DFT results

The (100) surface of Ba2CuO3 (Immm) (9.4 Å film) was studied in DFT (PBEsol), where its surface energy per unit area equals 1.24 J m⁻².